Calculated properties

When BaSb2O6 [#162] is calculated with HSE, the calculated widest gap near the Fermi level is 4.476 eV and the calculated gap between filled and empty levels is 4.476 eV.

We ran SCAN on a neutral N-on-Ge antisite in GeSi2N4 [Cc] (28-atom cell, from the pure elements) (remark: doubtful: it includes the strain energy of another functional's geometry) and found that its defect formation energy is 7.43 eV.

When the (100) surface of RuNi [C2/m] (12.5 Å film) is calculated with GGA-PBEsol, the density of states within about 0.2 eV of the Fermi level is 1.293 states/eV per atom.

When S substituting for N (SN) in Hf2CN [#123] (S doping level: 12.5%) is calculated with GGA-PBE, the density of states within about 0.4 eV of the Fermi level is 0.229 states/eV per atom.

We ran GGA-PBEsol on Sn4Ge3 [C2/m] and found that its volume is 24.0 Å³ per atom.

When rocksalt ScN(001) surface [#225] (20.3 Å thick layer) is calculated with r²SCAN, the surface energy is 1.37 J/m².

When Pb substituting for Sc (PbSc) (next to 4 S and 2 Se) in a sheet of Sc4S3Se3 (sublattice concentration 1/8) is calculated with GGA-PBE, the substitution energy is 4.16 eV.

When InGaS2(100) surface [#31] (3.8 Å thick layer) is calculated with WC (remark: doubtful: it includes the strain energy of another functional's geometry), the surface energy is 0.33 J/m².